Computed values

formula  space group  method  remark  Fe4PdNi5–Mn4PdNi5 mixing energy (Pmmm endmembers as reference) [meV/atom]
MnFe3PdNi5  Pmm2, orthorhombic  DFT (PBEsol)  doubtful: the cell and its end members may not have kept one structure  14.98